First-principles data

## orthorhombic beryllium silicon nitride, (010) face
DD-RSH-CAM, with the vacuum from r2SCAN results
IP (DD-RSH-CAM, most stable surface): 8.12 eV
electron affinity (EA) from the DD-RSH-CAM hybrid functional: 0.63 eV

## BaSnI4 in #12, (100) face
DD-RSH-CAM, with the vacuum from r2SCAN+rVV10 results
IP (DD-RSH-CAM, most stable surface): 6.59 eV
electron affinity (EA) from the DD-RSH-CAM hybrid functional: 3.35 eV

## cesium monoxide in #164, (0001) face
DD-RSH-CAM, with the vacuum from r2SCAN+rVV10 results
IP (DD-RSH-CAM, most stable surface): 2.82 eV
electron affinity (EA) from the DD-RSH-CAM hybrid functional: -0.72 eV
expt.: Cs2O (R-3m): electron affinity = 0.6 eV